Computed values

- Si0.5Ge0.5(100)-(2×1) at 1 ML H coverage (one H on each dimer atom), band of the umbrella of CH3 bonded to Si (3 modes per cell) at the reacting site after the step Si-H* + SiMe3(NMe2) → Si-SiMe3* + HNMe2, supercell cross-section 1.2 nm²: GGA-PBEsol (remark: not checked against measurements; one random arrangement of the alloy; the product may have lower forms) infrared intensity (per cell, field normal to the surface) 5.2 km/mol
- amorphous In-Zn oxide (In:Zn = 1:3), Zn atom (bonded to 4 O; 3.99 Å from the defect) at an O vacancy holding one H (charge -1; as H on metal; the missing O was bonded to 1 In and 3 Zn; nearest metals In at 1.5 Å, Zn at 1.8 Å, Zn at 1.9 Å, Zn at 2.2 Å and In at 3.3 Å): HSE06 on r²SCAN geometries (remark: such values missed their lab check; a learned potential made the glass; it may ionize in a larger cell; metals trap two of the electrons, and in HSE06 such forms are almost never as stable as charge +1) quadrupole coupling C_Q of ⁶⁷Zn 19.7 MHz
- amorphous In-Zn oxide (In:Zn = 1:2), In atom (bonded to 4 O; to 5 O without the defect; 2.70 Å from the defect) at an O vacancy (charge 0; the missing O was bonded to 2 In and 2 Zn; nearest metals In at 1.8 Å, Zn at 1.8 Å, Zn at 2.5 Å, In at 2.7 Å and Zn at 3.1 Å): HSE06 on r²SCAN geometries (remark: such values missed their lab check, which had only other elements; a learned potential made the glass) quadrupole coupling C_Q of ¹¹⁵In -108 MHz
- SiH3SiH2SiH2 on the Si-terminated CoSi2(111) surface bearing 1.3 N,N′-diisopropylacetamidinate ligands per nm², 1.49 nm² cell, iPr-amd: N,N'-diisopropylacetamidinate: optB88-vdW//rev-vdW-DF2 (remark: the same calculation in rev-vdW-DF2 missed its lab check on clean surfaces; a pose with a barely broken bond is lower; an adsorbed state may be short-lived; the clean surface was searched harder than the layer; the clean surface's cell may differ in width) change in adsorption energy from the clean surface (positive if weaker) 0.17 eV
- a shorted capacitor of wurtzite Al0.67Sc0.33N (0001) between Mo(110) electrodes, 8 cation planes thick, ordered alloy with zigzag chains of the rarer cation, bcc Mo strained to fit the film, abrupt single-domain model, with Ta in place of the metal of the electrode's first plane at its top interface, polarized toward the top interface, planes counted from the interface that the polarization points away from: r²SCAN+rVV10 (remark: not checked against measurements) density of states at the Fermi level in cation plane 7 0.0080 per eV per cation, density of states at the Fermi level in cation plane 8 0.052 per eV per cation
- clean Ge(001)-(2×1) surface, band of the bend of GeH bonded to B and two Ge (mixed with the rock of BH2 bonded to two Ge; the higher in wavenumber of 2 such; one mode per cell) at the reacting site after the step BH3(g) → BH2* + H* (at the two atoms of one dimer (bare Ge and bare Ge)), supercell cross-section 2.6 nm²: GGA-PBEsol (remark: other bonds also changed, which the equation doesn't show; the product may have lower forms) harmonic wavenumber 514 cm-1
- BH2I* dissociation to BH2* + I* at the (111) surface of molybdenum: r²SCAN+rVV10//rev-vdW-DF2 (remark: the same calculation in rev-vdW-DF2 missed its lab check; no saddle was found on the path) energy of the proposed path's top above the adsorbed reactant 0.04 eV
- B1 magnesium oxide, substitutional hafnium impurity at the magnesium site, charge +1, spin 1/2, about D4h symmetry, nucleus: Mg with 6 O at 2.08 to 2.14 Å, 3.02 Å from the atom with the most spin, mean of 4 alike: PBEsol on HSE06 geometries (remark: not a gapped ground state in this method; the isotropic part lacks core polarization) isotropic ²⁵Mg hyperfine coupling a -2.63 MHz, axial ²⁵Mg hyperfine coupling b (A∥ = a + 2b) -0.15 MHz
- amorphous La2Si2O7 network, reaction La-O + NH3 → La-NH2 + H-O of one molecule with one La-O bond, at one 2.16 Å bond picked for a low transition state and for a low product, with the attacked La bonded to 6 O, and the leaving O to 3 La at angles of 127° and 138° to the bond, before the molecule comes: r²SCAN+rVV10 (remark: a learned potential made the glass) Bader charge of the attacked La 2.17 e, Bader charge of the leaving O -1.31 e
- sixfold-coordinated site on GaF3(01-12), ligand transfer F* + TiCl4 → Cl* + TiFCl3, which hands Cl to a top Ga atom (originally bonded to 6 F), 2.01 nm^2 surface supercell: r²SCAN+rVV10 zero-point correction to the adsorption energy before reaction 0.05 eV, zero-point correction to the reaction energy (from the separated reactants to the separated products) 0.00 eV
- the aqueous cleavage of the Si-H bond of Si(SiH3)(SnH3)(OH)-H (a cluster model of SiGeSn) by HF2⁻, 3 further explicit waters, etchant at 1 mol/L, associative path: LC-ωPBE-D3(BJ)/SMD//B3LYP-D4 (remark: this method missed its lab check; the change with temperature is unreliable) log10 of the Eyring rate per bond in s⁻¹ (80 °C, 1 mol/L of etchant) 1.5
- monoclinic zirconia, complex of a substitutional aluminum impurity at the zirconium site and a substitutional chlorine impurity at the oxygen site, charge +1, spin 1/2, on the O site with 3 Zr at a mean 2.09 Å, about C1 symmetry, nucleus: Cl with 1 Al at 2.31 Å, 2 Zr at 2.52 to 2.55 Å and 1 O at 2.63 Å, part of the defect, 2.63 Å from the atom with the most spin: r²SCAN on HSE06 geometries (remark: this charge is never the stable one; the isotropic part lacks core polarization; in a test radical the isotropic part was over 25% off the all-electron value) isotropic ³⁵Cl hyperfine coupling a 11.5 MHz, axial ³⁵Cl hyperfine coupling b (A∥ = a + 2b) 11.9 MHz
- 4H-silicon carbide, complex of a substitutional phosphorus impurity at the carbon site and a hydrogen interstitial, C(h) site, total magnetization 0 μ_B (q = +2) and 1 μ_B (q = +1), metastable structure at q = +2: DD-r²SCAN (remark: one charge is never the lowest (negative U); the pair isn't bound at some charges; one vibration describes it poorly; such barriers missed their lab check, and real ones can be far lower) classical capture barrier from the configuration-coordinate curves (hole capture at charge +1) 0.00 eV
- nickel disilicide (NiSi2) (space group Fm-3m), iridium diffusion by exchange with a vacancy, occupying the Ni lattice site, associated with a missing Ni atom: r²SCAN Bader charge of Ir (at the transition state) -1.47 e, magnetic moment of Ir (at the transition state) 0 μB, relaxation volume (at the transition state) 8.0 Å³, shortest Ir-Si distance (at the transition state) 2.34 Å, shortest Ir-Ni distance (at the transition state) 2.53 Å
- clean TiN(100) surface, I atom (in I3Si; bonded to Si, and to Ti of the surface; one of 2 alike) of reacted SiI4 (split into I3Si (on Ti) and I (on Ti)), adsorbed at an areal density of 0.86/nm²: r²SCAN ΔSCF on r²SCAN+rVV10 geometries (remark: not checked against measurements; other products may be lower) core-level I 3d5/2 binding-energy shift (relative to I bonded to Si in gaseous SiI4, after adding the adsorbate-free surface's work function) -3.54 eV, initial-state part of the I 3d5/2 shift (relative to I bonded to Si in gaseous SiI4, after adding the adsorbate-free surface's work function) -1.53 eV, final-state (screening) part of the I 3d5/2 shift (relative to I bonded to Si in gaseous SiI4, after adding the adsorbate-free surface's work function) -2.01 eV
- pristine RuO2(110), ordered monolayer of the thiol C4H10S (R-SH → RS* + H*, R = butyl, H* on a surface anion), 1-molecule cell, 2.55 molecules/nm²: rev-vdW-DF2 (remark: this kind of calculation missed its lab check; r2SCAN+rVV10's magnetism here may be an artefact; such changes were mostly too negative; without spin, though the layer may be magnetic) change in work function on coating -0.92 eV